{"compound": "Hg2Mg2Zn2SSe5", "space_group": "Cm, No. 8", "method": "DFT (PBEsol)", "hole mass (harmonic mean over directions) [m_e]": 0.246, "energy of mixing from Hg2Zn4SSe5 and Hg2Mg4SSe5 in the Cm structure [meV/atom]": 6.178}
{"compound": "Cs4BeP2", "space_group": "R-3m, No. 166", "system": "neutral vacancy on the Cs sublattice (16-fold site), 28-atom cell", "method": "WC", "remark": "doubtful", "net spin moment of the cell [μB]": 0.000, "largest spin moment on one atom [μB]": 0.000}
{"compound": "LaPdSi", "space_group": "I41md", "system": "(100) surface, 8.5 Å film", "method": "vdW-DF2", "density of states within about 0.2 eV of the Fermi level [states/eV per atom]": 0.615}
{"compound": "ordered Mg0.5Cd0.5Te", "space_group": "C2/m, No. 12", "method": "r²SCAN+SOC", "remark": "doubtful: the average over energy may be far from the value at the Fermi level itself, and can even change the other way", "density of states within about 0.4 eV of the Fermi level [states/eV per atom]": 0.259}
{"compound": "LaAu9Zn3", "space_group": "P-1, No. 2", "system": "neutral La antisite on the Au site (12-fold site), 26-atom cell", "method": "DFT (r2SCAN)", "mean outward shift of the defect site's first shell of neighbours [Å]": 0.121, "largest shift of a host atom [Å]": 0.932}
{"compound": "RuCuAl3", "space_group": "I4mm, No. 107", "method": "DFT (PBEsol)", "density of states within about 0.2 eV of the Fermi level [states/eV per atom]": 0.285}
{"compound": "Mg5Zn4Al4", "space_group": "I4/m, No. 87", "system": "(101)-oriented surface, 11.3 Å film", "method": "DFT (r2SCAN)", "mean distance to the nearest neighbour [Å]": 2.647, "distance between the film's outermost nuclei [Å]": 9.739, "shortest distance between two atoms [Å]": 2.539}
{"compound": "ZnAl2SeTe3", "space_group": "P1, No. 1", "system": "substitutional Ga on the Al site (site 2 of 2), 25% Ga", "method": "hybrid DFT (HSE06)", "calculated widest gap near the Fermi level [eV]": 1.996, "calculated gap between filled and empty levels [eV]": 1.996}
{"compound": "RbIrTe2", "space_group": "R-3m", "system": "Ru substituting for Ir, 1 in 7", "method": "DFT (PBEsol)", "remark": "doubtful", "net spin moment of the cell [μB]": 0.205, "largest spin moment on one atom [μB]": 0.067}
{"compound": "Ba3Sc2Bi4", "space_group": "C2/m, No. 12", "method": "DFT (r2SCAN)", "mean electron mass [electron masses]": 1.21}
{"compound": "ordered Ge0.3Si0.7", "space_group": "I-4m2, No. 119", "experimental value": "Ge0.3Si0.7 (alloy, amorphous): optical gap 1.5 eV (film, hydrogenated (a-Si1-xGex:H))", "method": "hybrid DFT (HSE06)", "calculated widest gap near the Fermi level [eV]": 0.945, "calculated gap between filled and empty levels [eV]": 0.945}
{"compound": "PdPtSe2O6", "space_group": "P-1, No. 2", "method": "r²SCAN+rVV10", "density [g/cm³]": 6.203, "mean distance to the nearest neighbour [Å]": 1.787, "lattice constant a [Å]": 3.963, "lattice constant b [Å]": 5.661, "lattice constant c [Å]": 6.631, "mean distance from Pd to its 4 nearest neighbours [Å]": 2.020}